PBEsol ΔSCF on r2SCAN+rVV10 geometries gives a C atom (in C5H9N2, which has no bond to the surface; bonded to 3 H and N; one of 2 alike) of reacted 1,3-dimethylimidazol-2-ylidene (turned into C5H9N2 (with H from the slab, with no bond to the surface)) on TiO₂(001) (anatase, hydroxylated, terminal OH at 4.7 nm⁻²) (surface coverage 0.78 nm⁻²) (remark: not checked against measurements; the real surface's full reconstruction is left out; other products may be lower) a core-level C 1s binding-energy shift (relative to C bonded to 3 H and N in gaseous IMe) of 0.62 eV.

r2SCAN+rVV10//rev-vdW-DF2 predicts that the dissociation of CH₃CH(CH₂)CH₃* into CH₃C(CH₂)CH₃* and H* on the Al-terminated Al₃Ta(110) surface precovered with 17.2 Al atoms/nm² (slab area 1.4 × 10⁻¹⁴ cm² per cell) (remark: not checked against measurements; the surface itself rearranges) has a reaction energy (each species adsorbed separately) of 0.16 eV.

LDA gives a bilayer of MoSiGeN4 (N-Ge-N-Mo-N-Si-N from the bottom) on MoSi2N4 sliding from AbBcBbA BaAcAaB to AbBcBbA CbBaBbC stacking (sites lettered from the bottom, anions in capitals, strained to a common lattice) (remark: not checked against measurements) a lattice constant of 2.902 Å, a change in the electrostatic potential step (vacuum above minus below) of -99.3 mV, a switchable 2D polarization (half the magnitude of the change in the vertical dipole per area) of 0.440 pC/m, a sliding barrier (out of AbBcBbA BaAcAaB stacking) of 38.74 meV per unit cell, a sliding barrier per area (out of AbBcBbA BaAcAaB stacking) of 5.313 meV/Å² and a sliding barrier (out of AbBcBbA CbBaBbC stacking) of 0.34 meV per unit cell.

HISS predicts that a near-interface V_Ga for SiO₂ on polar-face Al₀.₂₅Ga₀.₇₅N (interface 2: N-polar Al₀.₂₅Ga₀.₇₅N(000-1) against SiO₂, site 1.2 Å into Al₀.₂₅Ga₀.₇₅N with 4 N neighbours) (remark: one site in one model; the defect moves or rebonds away from this site; not converged with the cell's size; an unsure charge correction; the same calculation in HSE06 missed its lab check) has an effective correlation energy U (charge -2) of 0.40 eV.

LAK on r2SCAN geometries predicts that an O atom (bonded to 3 In and 1 Zn; 2.93 Å from the defect) at an O vacancy (charge 0; the missing O was bonded to 1 In and 2 Ga; nearest metals In at 1.3 Å, Ga at 1.8 Å, Ga at 2.4 Å, In at 3.3 Å and Zn at 3.5 Å) in amorphous InGaZnO_x (In/Ga/Zn molar ratio 2/3/1) (remark: such values missed their lab check; a learned potential made the glass) has a quadrupole coupling C_Q of ¹⁷O of -2.74 MHz.

DD-r2SCAN gives Fe on Ga's site next to Sn on Ga's site in wurtzite GaN in P63mc (net spin 5 μB at charge +1 and 4 μB at charge 0, in a metastable form at charge 0) a transition level above valence band (+1/0) of 2.60 eV and a transition level below conduction band (+1/0) of 1.09 eV.

r2SCAN+rVV10 gives the band of the umbrella of CH3 bonded to C (the higher in wavenumber of 2 such; 2 modes per cell) at the reacting site after the step Ru(dmbd)(CO)3 → Ru(dmbd)(CO)2* + CO* (dmbd = 2,3-dimethylbutadiene) on bare Mo(110) (1.1 nm² cell) (remark: such values missed their lab check in r2SCAN+rVV10; the product may have lower forms) a harmonic wavenumber of the band's lowest mode of 1392 cm-1 and a harmonic wavenumber of the band's highest mode of 1397 cm-1.

r2SCAN+rVV10//rev-vdW-DF2 gives adsorbed NbBr₅ on the silicon-terminated (10-12) surface of NbSi₂ already bearing 3.3 N(CH₃)₂ per square nanometer (slab area 1.53 × 10⁻¹⁴ cm² per cell) (remark: the same calculation in rev-vdW-DF2 missed its lab check on clean surfaces; the layer rearranges into a higher form than its reference, and a lower one may exist; it may split as it lands; an adsorbed state may be short-lived; the search may have missed a lower arrangement of the layer) a change in adsorption energy from the clean surface (positive if weaker) of 1.01 eV.

RPBE predicts that N diffusion in bulk Cu (remark: the same calculation in r2SCAN missed its lab check) has an energy of the substitutional N above the most stable state of N there of 0.69 eV and an energy of the interstitial N above the most stable state of N there of 0.00 eV.

r2SCAN+rVV10 gives the reaction Si3H8(g) → SiH(SiH3)2* + H* (dissociative adsorption) at the two atoms of one dimer (bare Ge and bare Ge) on Cl/Ge(001)-(2×1), Cl-covered everywhere but the reaction site (slab model with a 2.56 nm² lateral cell) (remark: not checked against measurements) an adsorption energy before reaction (negative if bound) of -0.90 eV and a reaction energy (from the separated reactants to the product) of -1.89 eV.

rev-vdW-DF2 on r2SCAN+rVV10 geometries gives one N2 molecule in borosilicate glass with four B to 15 Si (modelled as Si30B8O72) (at one cell's bottleneck, in a ring of 9 Si, 1 B and 10 O atoms, centred 1.98 Å from the nearest atom of the undisturbed glass, closest contact N to B 2.50 Å) (remark: not checked against measurements; the glass is a bond-switching model) a barrier to permeation (highest point of the easiest path through the glass, relative to the free gas) of 0.87 eV and a barrier to diffusion (highest point of the easiest path through the glass, relative to the lowest site) of 1.18 eV.

r2SCAN predicts that InGaZnO4 (R3m) with Tl on 6.25% of the Ga sites (7.7×10²⁰ cm⁻³) (crystal with Ga and Zn in separate layers, periodic array of neutral dopants, at the undoped r2SCAN lattice, no spin-orbit coupling) (remark: not checked against measurements) has a dopant scattering potential for electrons (rms matrix element times cell volume, between states 0.60 Å⁻¹ apart and 1.09 eV from the band edge) of 190 eV Å³.

PBEsol on r2SCAN geometries gives titanium diffusion by exchange with a vacancy in cubic HfC in Fm-3m (substitutional on the Hf site, paired with a Hf vacancy, chemical potentials limited by the elemental phases or spontaneous vacancy formation, competing compounds neglected) (remark: the same calculation in r2SCAN missed its lab check; a lower path may be missing; diffusion in real samples may be far faster) an activation energy of diffusion with equilibrium vacancies (Hf-rich) of 13.35 eV and an activation energy of diffusion with equilibrium vacancies (C-rich) of 12.13 eV.

transition-state theory with Eckart tunneling on PBE0-D3(BJ)//ωB97X-D3(BJ) gives the gas-phase conversion of Mo(OH)₂Cl₃ to Mo(OH)₃Cl₂ via protonolysis by H₂O with release of HCl (remark: the same calculation in ωB97M-V missed its lab check on rates) a log10 of the rate constant in cm³ molecule⁻¹ s⁻¹ (100 °C, high-pressure limit) of -15.6, a log10 of the rate constant in cm³ molecule⁻¹ s⁻¹ (200 °C, high-pressure limit) of -15.3, a log10 of the rate constant in cm³ molecule⁻¹ s⁻¹ (300 °C, high-pressure limit) of -15.0 and a log10 of the rate constant in cm³ molecule⁻¹ s⁻¹ (400 °C, high-pressure limit) of -14.8.

r2SCAN with a full core hole gives an O atom (of a hydroxyl; neighbours In at 2.02 Å (which has 4 O), In at 2.12 Å (5 O); H at 0.996 Å; 1.0 Å from the defect) at interstitial H (charge +1; as a hydroxyl; nearest metals Zn at 2.4 Å, In at 2.5 Å, In at 2.7 Å, In at 2.7 Å and Zn at 3.6 Å) in amorphous InGaZnO₄ with a low mass density of 5.24 g cm⁻³ (spectral broadening 1 eV, measured ZnO peak used as the energy calibration standard) (remark: such values missed their lab check; a learned potential made the glass) an onset of the O K-edge absorption (where the cross-section reaches 0.25 Mb) of 532.68 eV, a centroid of the O K-edge absorption (over 528 to 548 eV) of 539.62 eV, a peak energy of the O K-edge absorption (1st of 2 peaks) of 534.0 eV and a peak energy of the O K-edge absorption (2nd of 2 peaks) of 539.4 eV.

harmonic transition-state theory on RPBE//rev-vdW-DF2 predicts that the reaction RhCl(CO)2* → Rh(CO)2* + Cl* on Rh(111) precovered with 11.9 Al per nm² (1.01 nm² cell) (remark: a bond is so stretched that an adsorbate may be little more than its pieces; an adsorbed state may be short-lived; it may split as it lands; the search may have missed a lower arrangement of the layer; may be too fast, as any rise to the separated fragments isn't counted) has a log10 of the forward rate constant in s⁻¹ (200 °C) of 12.5, a log10 of the forward rate constant in s⁻¹ (300 °C) of 12.5 and a log10 of the forward rate constant in s⁻¹ (400 °C) of 12.5.